H2MnOCl2 in Pnma
functional: HSE06 hybrid DFT
theoretical band gap: 4.93 eV

Ta4W5(101) in I4/mmm, t_film = 12.1 Å
functional: r2SCAN meta-GGA
average DOS within approximately ±0.2 eV of the Fermi level: 0.772 states/eV per atom

Ti6Al2O, (0001)-cut slab, approximately 9 Å thick, indexed in the ordered unit cell, with Hf on the outermost Ti sites
functional: r2SCAN meta-GGA
vacuum work function: 4.32 eV

Fe3Al2Si3 in P-1, Hg-for-Al substitution (Hg_Al) (15-fold site), site fraction 1/8
functional: HSE06 hybrid DFT
remark: doubtful: it includes the strain energy of another functional's geometry
substitution energy E_sub: 2.86 eV

AgCuGa4(101) in P4/mmm, t_film = 3.4 Å
functional: r2SCAN meta-GGA
surface energy σ: 0.70 J m-2

Zr2MoSi2 in P4/mbm
functional: r2SCAN meta-GGA
mass density: 6.491 g/cc
nearest-neighbor distance averaged over all atoms: 2.564 Å
cell parameter a: 6.713 Å
unit cell dimension c: 3.799 Å
mean interatomic distance between zirconium and its 6 nearest neighbouring atoms: 2.755 Å

RbAgS3 in C2/c
functional: r2SCAN meta-GGA
ΔE_f: -0.52 eV per atom

PdSe6I2, As substituting for Se (site 2 of 3) in a sheet, 1 in 24
functional: rVV10
net spin magnetisation per cell: 1 μ_B
maximum spin magnetic moment on a single atom: 0.360 μ_B

Na3LiH4Se4 in P2
functional: DFT (PBEsol)
atomic volume: 22.5 A^3/atom

ZrTi2Se6, neutral Se vacancy (V_Se) (next to 1 Ti and 2 Zr) in a sheet, 27-atom host supercell
functional: vdW-DF2
vacuum work function: 5.31 eV

WPd12(001) in Im-3, t_film = 11.0 Å
functional: BLYP
vacuum work function: 4.61 eV

Mg2La3In in C2/m, Tl-for-In substitution (Tl_In), site fraction 1/4
functional: r2SCAN meta-GGA
cell parameter a: 5.591 Å
b: 16.84 Å
unit cell dimension c: 3.999 Å
mean dopant-site bond length (CN = 8): 3.428 Å
change in cell volume per atom: 0.107 %

ZrGa2Al(100) in I-4m2, t_film = 5.8 Å
functional: MS-B86bl
vacuum work function: 3.91 eV

ordered Hf1.5Zr0.5Co(110) in Pmc21, t_film = 7.6 Å
functional: HISS
vacuum work function: 3.44 eV

Sc2TeSe in P4/mmm
functional: PBEsol+SOC
average DOS within approximately ±0.4 eV of the Fermi level: 0.757 states/eV per atom

chalcopyrite MgSiAs2, Rh-for-Mg substitution (Rh_Mg), site fraction 1/16
functional: HSE06 hybrid DFT
net spin magnetisation per cell: 1 μ_B
maximum spin magnetic moment on a single atom: 0.564 μ_B